Calculated properties

When Ge2SiN4 (space group R3m) is calculated with PBE+D3, the hole mass (harmonic mean over directions) is 0.708 m_e.